Simulation summary

Within HSE06, AgBi₂Cu₃O₇ (P2/m, #10) is found to have a formation energy of -0.62 eV per atom. Within r2SCAN, LiHf3N4 (I4/mmm) is found to have a formation energy of -1.84 eV per atom. NaBi₃ (Pmmm, #47) was studied in r2SCAN+rVV10, where its formation energy equals -0.15 eV per atom. BS (P2/m) was studied in r2SCAN, where its formation energy equals -0.41 eV per atom. Within r2SCAN, Pd₃GeO₈ (R-3m, #166) is found to have a formation energy of -0.75 eV per atom. tetragonal tungsten disilicide (I4/mmm, #139) was studied in r2SCAN, where its formation energy equals -0.30 eV per atom. As measured, WSi2 (I4/mmm) has a formation enthalpy of -91.8 kJ/mol. Within r2SCAN, rock-salt gallium(III) arsenide (Fm-3m, #225) is found to have a formation energy of -0.03 eV per atom. Experiment gives GaAs (F-43m) a formation enthalpy of -71 kJ/mol (298 K). Within PBEsol, LiHoMgWN₄ (Pc, #7) is found to have a formation energy of -1.08 eV per atom. Within r2SCAN, Sr₃AgHClF₃ (Imm2, #44) is found to have a formation energy of -2.65 eV per atom. Within r2SCAN, SrZn2As2 (P-3m1) is found to have a formation energy of -0.81 eV per atom. Within r2SCAN, CaMg₅Ta₂O₂N₆ (P4bm, #100) is found to have a formation energy of -1.64 eV per atom. Within r2SCAN, Zr₁₃Tc₂ (I4/m, #87) is found to have a formation energy of -0.09 eV per atom. Ag3PS4 (I-42m) was studied in r2SCAN+rVV10, where its formation energy equals -0.23 eV per atom. RhB (F-43m) was studied in HSE06+D3, where its formation energy equals -0.03 eV per atom. Within HSE06, α-NaFeO2-type SrHfN₂ is found to have a formation energy of -1.43 eV per atom. Within r2SCAN+rVV10, InSi₂P (Pca2₁, #29) is found to have a formation energy of -0.13 eV per atom.